DFT results

r2SCAN with semicore states run on non-crystalline Ga-Zn oxide of metal composition Ga:Zn = 5:1, Ga atom (bonded to 5 O at 1.86 to 2.17 Å), quenched, defect-free, sample ID 5 (remark: such values missed their lab check; a learned potential made the glass) finished: ⁷¹Ga C_Q = -21.0 MHz